{"formula": "clean monoclinic ZrO2(-111) surface", "case": "surface O atom (bonded to 2 Zr, and to Zr of the adsorbate; 0.1 Å above the adsorbate-free surface's top heavy atom) beside reacted Zr(NMe2)4 (split into C6H18N3Zr (on O and Zr) and C2H6N (on Zr)), coverage 0.75 per nm²", "xc": "r2SCAN+rVV10", "remark": "other products may be lower", "minimum O–Zr bond length [angstrom]": 2.08, "longest O–Zr bond length [angstrom]": 2.25, "interatomic distance of the O-Zr bond (substrate to adsorbate) [angstrom]": 2.01}